Simulation summary

At the ωB97M-V/C-PCM//B3LYP-D4 level, aqueous Ge-Si scission with OH⁻ as the etching species (Ge(SiH3)(OH)2-SiH3 cluster for SiGe) (associative attack at 1 molar etchant, with 6 more water molecules included explicitly) (remark: this method missed its lab check; ωB97M-V's barriers for Ge and SiGe are far above those from measured etch rates) shows a Gibbs energy barrier at 25 °C (largest rise from the reactants or any minimum reached first) of 64.6 kJ/mol and a log10 of the Eyring rate per bond in s⁻¹ (25 °C, 1 mol/L of etchant) of 1.5.
At the r2SCAN-D4/SMD//B3LYP-D4 level, Si-Si oxidation in the SiH(SiH3)2-SiH3 silicon cluster model by H2O2(aq) (6 additional explicit water molecules, 1 M etchant, single-step oxidation, alternative to the lowest pathway found) (remark: this method missed its lab check) shows a Gibbs energy barrier at 25 °C (largest rise from the reactants or any minimum reached first) of 75.7 kJ/mol.
At the ωB97M-V/C-PCM//B3LYP-D4 level, the Si(OH)-Si + NH2O⁻ reaction in water (Si–Si cleavage, (111)-like corner of the H-capped Si10 cage) (associative attack at 1 molar etchant, with 3 more water molecules included explicitly) (remark: this method missed its lab check) shows a Gibbs energy barrier at 25 °C (largest rise from the reactants or any minimum reached first) of 42.7 kJ/mol and a log10 of the Eyring rate per bond in s⁻¹ (25 °C, 1 mol/L of etchant) of 5.3.
At the r2SCAN-D4/SMD//B3LYP-D4 level, the aqueous cleavage of the Si-O bond of Si(CH3)2-O in the ring Si(CH3)2O(SiH2O)3 (a cluster model of a low-k organosilicate) by acid hydrolysis with H3O⁺ (3 further explicit waters, etchant at 1 mol/L, an alternative to the lowest path found, direct path with no adduct) (remark: this method missed its lab check; probably too high, as the hydronium must stay beside the bond) shows a Gibbs energy barrier at 25 °C (largest rise from the reactants or any minimum reached first) of 103.1 kJ/mol.
According to PBE0-D3(BJ)/SMD//B3LYP-D4, Si–O bond hydrolysis of Si(OH)3-OH in water (1 further explicit water, in pure water, an alternative to the lowest path found, associative path) (remark: this method missed its lab check) has a Gibbs energy barrier at 25 °C (largest rise from the reactants or any minimum reached first) of 102.2 kJ/mol.
According to LC-ωPBE-D3(BJ)/SMD//B3LYP-D4, the aqueous oxidation of the Ge-H bond of Ge(GeH3)(SiH3)2-H (a cluster model of SiGe) by H2O2 (3 further explicit waters, etchant at 1 mol/L, one-step oxidation) (remark: this method missed its lab check; B3LYP-D4 and ωB97M-V disagree, so the saddle may be misplaced; ωB97M-V's barriers for Ge and SiGe are far above those from measured etch rates) has a Gibbs energy barrier at 25 °C (largest rise from the reactants or any minimum reached first) of 181.6 kJ/mol and a log10 of the Eyring rate per bond in s⁻¹ (25 °C, 1 mol/L of etchant) of -19.0.
At the r2SCAN-D4/SMD//B3LYP-D4 level, aqueous acid attack by H3O⁺ on cluster-modeled ZrO2 (Zr(OH)3-OZr(OH)3) with hydrolytic Zr-O bond rupture (reactants plus 3 explicit H2O, etchant conc. 1 M, hydrolysis route) (remark: this method missed its lab check; the metal has fewer neighbors than in many solids, so may react far more easily than its film; the metal may hold too few waters; ωB97M-V's barriers on metals are below measured ones; forms with a further bridge, which can be much lower, were left out) shows a Gibbs energy barrier at 25 °C (largest rise from the reactants or any minimum reached first) of 45.6 kJ/mol and a log10 of the Eyring rate per bond in s⁻¹ (25 °C, 1 mol/L of etchant) of 4.8.
At the LC-ωPBE-D3(BJ)/SMD//B3LYP-D4 level, Si-Si oxidation by H2SO5(aq) at SiH(OH)-Si (edge of H-passivated Si10 cage, Si(100) cluster model) (nonconcerted oxidation, 3 additional explicit H₂O, 1 M preformed etchant complex) (remark: this method missed its lab check) shows a Gibbs energy barrier at 25 °C (largest rise from the reactants or any minimum reached first) of 116.2 kJ/mol and a log10 of the Eyring rate per bond in s⁻¹ (25 °C, 1 mol/L of preassociated etchant) of -7.6.
At the LC-ωPBE-D3(BJ)/SMD//B3LYP-D4 level, the splitting of the Sn–N bond of Sn(OH)3-NHSn(OH)3 (a molecular model of the oxidised surface of tin nitride) on reaction with H3PO4 in water (with 3 extra explicit water molecules and 1 M etchant, route where the new group first attaches to the metal) (remark: this method missed its lab check; rough, as its top isn't a saddle; the metal has fewer neighbors than in many solids, so may react far more easily than its film; the metal may hold too few waters; ωB97M-V's barriers on metals are below measured ones; forms with a further bridge, which can be much lower, were left out) shows a Gibbs energy barrier at 25 °C (largest rise from the reactants or any minimum reached first) of 71.3 kJ/mol and a log10 of the Eyring rate per bond in s⁻¹ (25 °C, 1 mol/L of etchant) of 0.3.
At the r2SCAN-D4/SMD//B3LYP-D4 level, aqueous Zn-Te scission with OH⁻ as the etching species (Zn(OH)(H2O)2-TeH cluster for ZnTe) (reactants plus 3 explicit H2O, etchant conc. 1 M, hydrolysis route) (remark: this method missed its lab check; the metal has fewer neighbors than in many solids, so may react far more easily than its film; the metal may hold too few waters; ωB97M-V's barriers on metals are below measured ones) shows a Gibbs energy barrier at 25 °C (largest rise from the reactants or any minimum reached first) of 43.2 kJ/mol and a log10 of the Eyring rate per bond in s⁻¹ (25 °C, 1 mol/L of etchant) of 5.2.
At the ωB97M-V/SMD//B3LYP-D4 level, the aqueous cleavage of the P-O bond of PO(OH)2-OPO(OH)2 (a cluster model of phosphosilicate glass) by H3PO4 (3 further explicit waters, etchant at 1 mol/L, an alternative to the lowest path found, associative path) (remark: this method missed its lab check) shows a Gibbs energy barrier at 25 °C (largest rise from the reactants or any minimum reached first) of 102.8 kJ/mol.
According to LC-ωPBE-D3(BJ)/SMD//B3LYP-D4, the aqueous cleavage of the Si-Si bond of SiF3-SiH2OH (a cluster model of silicon) by HF (3 further explicit waters, etchant at 1 mol/L, associative path) (remark: this method missed its lab check) has a Gibbs energy barrier at 25 °C (largest rise from the reactants or any minimum reached first, even off the path) of 105.9 kJ/mol and a log10 of the Eyring rate per bond in s⁻¹ (25 °C, 1 mol/L of etchant) of -5.8.
According to LC-ωPBE-D3(BJ)/SMD//B3LYP-D4, the Si–N scission reaction between F⁻ and a water-solvated silicon nitride cluster (SiF3-N(SiH3)2) (associative attack at 1 molar etchant, with 6 more water molecules included explicitly) (remark: this method missed its lab check; ωB97M-V's Si-N barriers are far below those from measured etch rates) has a Gibbs energy barrier at 25 °C (largest rise from the reactants or any minimum reached first) of 37.4 kJ/mol and a log10 of the Eyring rate per bond in s⁻¹ (25 °C, 1 mol/L of etchant) of 6.2.
According to r2SCAN-D4/SMD//B3LYP-D4, H3PO4 cleavage of the Si-O bond of Si(CH2Cl)(CH3)2-OSiH3, a cluster model of a silylated oxide or low-k film, in water (1 M etchant, +3 explicit H2O, direct reaction, no adduct formed) (remark: this method missed its lab check) has a Gibbs energy barrier at 25 °C (largest rise from the reactants or any minimum reached first) of 100.7 kJ/mol and a log10 of the Eyring rate per bond in s⁻¹ (25 °C, 1 mol/L of etchant) of -4.8.
At the r2SCAN-D4/SMD//B3LYP-D4 level, silicon–silicon bond cleavage of SiF3–SiF3 by water in aqueous solution, modelling silicon (associative route in pure H₂O, 3 explicit waters in addition to the reactants) (remark: this method missed its lab check) shows a Gibbs energy barrier at 25 °C (largest rise from the reactants or any minimum reached first) of 60.2 kJ/mol and a log10 of the Eyring rate per bond in s⁻¹ (25 °C, in pure water) of 2.3.
According to LC-ωPBE-D3(BJ)/SMD//B3LYP-D4, the aqueous cleavage of the Hf-O bond of HfF3-OHf(OH)3 (a cluster model of HfO2) by H3PO4 (3 further explicit waters, etchant at 1 mol/L, a path on which the metal first binds the new group) (remark: this method missed its lab check; the metal has fewer neighbors than in many solids, so may react far more easily than its film; the metal may hold too few waters; ωB97M-V's barriers on metals are below measured ones; forms with a further bridge, which can be much lower, were left out) has a Gibbs energy barrier at 25 °C (largest rise from the reactants or any minimum reached first) of 51.9 kJ/mol and a log10 of the Eyring rate per bond in s⁻¹ (25 °C, 1 mol/L of etchant) of 3.7.
At the r2SCAN-D4/SMD//B3LYP-D4 level, aqueous Ge-O scission with HF2⁻ as the etching species (Ge(OGeH3)2(OH)-OGeH3 cluster for GeO2) (associative attack at 1 molar etchant, with 3 more water molecules included explicitly) (remark: this method missed its lab check) shows a Gibbs energy barrier at 25 °C (largest rise from the reactants or any minimum reached first) of 32.6 kJ/mol and a log10 of the Eyring rate per bond in s⁻¹ (25 °C, 1 mol/L of etchant) of 7.1.
According to ωB97M-V/SMD//B3LYP-D4, the aqueous cleavage of the Si-N bond of Si(OH)3-NH2 (a cluster model of silicon nitride) by H3PO4 (no further explicit waters, etchant at 1 mol/L, associative path) (remark: this method missed its lab check; ωB97M-V's Si-N barriers are far below those from measured etch rates) has a Gibbs energy barrier at 25 °C (largest rise from the reactants or any minimum reached first) of 21.8 kJ/mol and a log10 of the Eyring rate per bond in s⁻¹ (25 °C, 1 mol/L of etchant) of 9.0.
At the r2SCAN-D4/SMD//B3LYP-D4 level, the aqueous cleavage of the In-O bond of In(OH)2(H2O)-OSi(OH)3 (a cluster model of a silicate of In) by HCl (3 further explicit waters, etchant at 1 mol/L, its parts already together, an alternative to the lowest path found, a path on which the metal first binds the new group) (remark: this method missed its lab check; the metal has fewer neighbors than in many solids, so may react far more easily than its film; the metal may hold too few waters; ωB97M-V's barriers on metals are below measured ones; forms with a further bridge, which can be much lower, were left out) shows a Gibbs energy barrier at 25 °C (largest rise from the reactants or any minimum reached first) of 22.5 kJ/mol.
At the ωB97M-V/C-PCM//B3LYP-D4 level, the cleavage of the Al–N bond by HBr in water for the AlCl2(H2O)-NH2 cluster model of AlN (via initial addition of the incoming ligand to the metal, 1 M etchant as a preformed complex, 3 added explicit waters) (remark: this method missed its lab check; the metal has fewer neighbors than in many solids, so may react far more easily than its film; the metal may hold too few waters; ωB97M-V's barriers on metals are below measured ones) shows a Gibbs energy barrier at 25 °C (largest rise from the reactants or any minimum reached first) of 93.7 kJ/mol and a log10 of the Eyring rate per bond in s⁻¹ (25 °C, 1 mol/L of preassociated etchant) of -3.6.
According to ωB97M-V/C-PCM//B3LYP-D4, the breaking of the Sn-O bond in a cluster model of SnO2, Sn(OH)3-OSn(OH)3, on reaction with F⁻ in the aqueous phase (with 3 extra explicit water molecules and 1 M etchant, route where the new group first attaches to the metal) (remark: this method missed its lab check; the metal has fewer neighbors than in many solids, so may react far more easily than its film; the metal may hold too few waters; ωB97M-V's barriers on metals are below measured ones; forms with a further bridge, which can be much lower, were left out) has a Gibbs energy barrier at 25 °C (largest rise from the reactants or any minimum reached first) of 47.4 kJ/mol and a log10 of the Eyring rate per bond in s⁻¹ (25 °C, 1 mol/L of etchant) of 4.5.
According to r2SCAN-D4/SMD//B3LYP-D4, the cleavage of the Al–As bond by HF in water for the Al(OH)2(H2O)-AsH2 cluster model of AlAs (adduct-free direct alternative to the lowest reaction path identified, at 1 M etchant with 3 more explicit waters) (remark: this method missed its lab check; the metal has fewer neighbors than in many solids, so may react far more easily than its film; the metal may hold too few waters; ωB97M-V's barriers on metals are below measured ones) has a Gibbs energy barrier at 25 °C (largest rise from the reactants or any minimum reached first) of 37.7 kJ/mol.
According to ωB97M-V/C-PCM//B3LYP-D4, aqueous In-N scission with HF2⁻ as the etching species (In(OH)2(H2O)-NHIn(OH)2(H2O) cluster for InN) (1 M etchant, 3 extra explicit solvent waters, competing path to the lowest found, bond from metal to incoming group forms first) (remark: this method missed its lab check; the metal has fewer neighbors than in many solids, so may react far more easily than its film; the metal may hold too few waters; ωB97M-V's barriers on metals are below measured ones; forms with a further bridge, which can be much lower, were left out) has a Gibbs energy barrier at 25 °C (largest rise from the reactants or any minimum reached first) of 67.7 kJ/mol.
According to LC-ωPBE-D3(BJ)/SMD//B3LYP-D4, the Al-N bond-breaking step in wet etching of AlN (modeled by the Al(NH2)2(NH3)-NHAl(NH2)2(NH3) cluster) by liquid water (+3 explicit H2O, pure H2O, hydrolysis) (remark: this method missed its lab check; the metal has fewer neighbors than in many solids, so may react far more easily than its film; the metal may hold too few waters; ωB97M-V's barriers on metals are below measured ones; forms with a further bridge, which can be much lower, were left out) has a Gibbs energy barrier at 25 °C (largest rise from the reactants or any minimum reached first) of 35.5 kJ/mol and a log10 of the Eyring rate per bond in s⁻¹ (25 °C, in pure water) of 6.6.